First-principles data

LuRu (Pm-3m); the filling of voids (a learned potential's choice of filling); hydrogen atoms accommodated per host formula unit: 3